scandium ruthenium phosphide (ScRuP) [P-62m, hexagonal] (r2SCAN-relaxed structure) was studied in PBEsol + Boltzmann transport with a constant relaxation time (remark: the same calculation in r2SCAN missed its lab check on Hall coefficients for a constant mean free path; so anisotropic that a polycrystal's value can lie far from the mean), where its ordinary low-field Hall coefficient RH for B ∥ a at 295 K (negative for electrons) equals 0.393 ×10⁻¹⁰ m³/C, its low-field ordinary Hall coefficient RH at 295 K for B ∥ c equals 39.4 ×10⁻¹⁰ m³/C and its direction-averaged ordinary low-field Hall coefficient RH at 295 K (negative for electrons) equals 13.4 ×10⁻¹⁰ m³/C.
GaN [P63mc] (wurtzite structure, in tension along [2-1-10], other stresses relaxed) was studied in PBEsol, where its true stress in tension at 1% strain equals 2.82 GPa, its true stress in tension at 2.5% strain equals 6.85 GPa, its true stress in tension at 5% strain equals 13.0 GPa, its true stress in tension at 7.5% strain equals 18.5 GPa, its true stress in tension at 10% strain equals 23.2 GPa and its true stress in tension at 12.5% strain equals 27.3 GPa.
the surface reaction cyclo[C(C(CH)(CH3))CHCHC(CH2)CHCH](a) → cyclo[C(C(C)(CH3))CHCHC(CH2)CHCH](a) + H(a) on the Ru(10-11) facet was studied in RPBE//rev-vdW-DF2, where its reaction barrier measured from the adsorbed reactant equals 0.49 eV.
the reaction Ir(MeCp)(chd)* → Ir(chd)* + (MeCp)* on Ir(111) precovered with 3.7 NH per nm² (1.61 nm² cell, chd: 1,3-cyclohexadiene) was studied in harmonic transition-state theory on optB88-vdW//rev-vdW-DF2 (remark: the same calculation in rev-vdW-DF2 missed its lab check on clean surfaces' barriers; the search may have missed a lower arrangement of the layer; any barrier to entering the layer is left out; DFT didn't follow the whole path; may be too fast, as any rise to the separated fragments isn't counted), where its log10 γ (reaction probability per gas-phase collision with the surface, no blocking by the layer, 300 °C) equals -4.4.
An O atom (neighbours Ga at 1.85 Å (which has 4 O), Zn at 1.95 Å (4 O), Zn at 2.05 Å (5 O), Zn at 2.07 Å (4 O); 2.57 Å from the defect) at interstitial H (charge -1; as H on metal; nearest metals Zn at 1.7 Å, Zn at 1.8 Å, In at 2.1 Å, In at 3.1 Å and In at 3.3 Å) in amorphous 2:1:1 indium-gallium-zinc oxide was studied in LAK ΔSCF on r2SCAN geometries (remark: not checked against measurements; a learned potential made the glass; usually not the lowest form at this charge; without the cell's charged background, about 0.2 eV higher per unit of positive charge), where its O 1s chemical shift in binding energy, referenced to the average of all O sites in the defect-free film equals 0.24 eV.
Within HSE06-D3(BJ)//r2SCAN+rVV10, the etch step (*O)2SiF2 + PF5(g) → (*O)SiF3 + *OPF4 (PF5 breaking the Si-O back bond) on hydroxylated α-quartz SiO2(0001) (9.7 geminal silanols/nm²) (cell area 1.44 nm²) (remark: r2SCAN+rVV10 missed its lab check on barriers) is found to have a forward barrier from the adsorbed state of 3.18 eV, a ΔE‡ measured from the separated reactants of 2.79 eV, a reverse barrier of 0.53 eV and an Ea,overall (largest value of later-state energy minus earlier-state energy) of 3.18 eV.
Within r2SCAN on r2SCAN+rVV10 geometries, a surface O atom (bonded to 2 Zn, and to Al of the adsorbate; 1.5 Å below the adsorbate-free surface's top heavy atom) beside the adsorbed product of the step AlMe2* → AlMe* + Me* (earlier: AlMe3 monomer dissociates at its bond to Me) on bare a-InGaZnO4 (surface concentration Γ = 0.86 nm⁻²) (remark: one small patch, and a learned potential made the glass; the product may have lower forms) is found to have an O Bader charge (ground state) of -1.44 e and a Bader charge on O in the core-hole state, including the charge of the hole of -0.86 e.
Within scalar-relativistic PBE0, the P + Sn system (two neutral atoms in free space) (b = 0 trajectory on the lowest electronic state found, as a function of relative translational energy) (remark: not checked against measurements) is found to have a r_min(E = 1000 eV) of 0.560 Å and a r_min(E = 3000 eV) of 0.3791 Å.
an α-In2Se3-type monolayer of Ga2S3 (at -1% biaxial strain, relaxed from a polar start, fourfold metal below and sixfold above) was studied in PBEsol with spin-orbit coupling (remark: not checked against measurements), where its E_VBM − E_vac(top) at 0.27 of the way from Γ to M equals -6.710 eV and its CBM at M vs. vacuum (top surface) equals -4.992 eV.
Within HSE06 ΔSCF on r2SCAN+rVV10 geometries, a surface As atom (bonded to 3 Ga, and to Si of the adsorbate; 0.2 Å below the adsorbate-free surface's top heavy atom) beside the adsorbed product of the step SiMe3(NMe2) → SiMe3* + NMe2* on clean GaAs(110) slab (surface concentration Γ = 0.74 nm⁻²) (remark: its lab check passed, but had no case like this; its calibration, in a metal, may not carry over; the product may have lower forms) is found to have an EB(As 3d5/2) (adsorbate-free surface E_vac = 0, calibrated to one experimental line) of 45.95 eV.
a Pca21 Hf0.5Zr0.5O2(001) capacitor with VO2-terminated SrVO3(001) electrodes under short-circuit boundary conditions (8 cation planes thick, ordered alloy, cubic perovskite SrVO3 strained to fit the film, abrupt single-domain model, polarization counted from cubic fluorite) was studied in RPBE on r2SCAN+rVV10 geometries (remark: not checked against measurements; the electrode is strained by up to 6.8%; an electrode reconstructed; sensitive to spin), where its out-of-plane electric field E_film (negative if opposed to the polarization P) equals 0.4 MV/cm.
A Cl atom (in Cl4Ta; bonded to Ta; one of 2 alike) of reacted TaCl5 (split into Cl4Ta (on Mo and O) and Cl (on Mo)) on Mo(110), with half a layer of O in threefold hollows (2×1) (coverage 0.89 per nm²) was studied in PBEsol ΔSCF on r2SCAN+rVV10 geometries (remark: not checked against measurements; other products may be lower), where its Cl 2p3/2 XPS chemical shift (work function of the adsorbate-free surface added) from the average of the chemically distinct Cl atoms bonded to Ta in gas-phase TaCl5 equals -2.32 eV.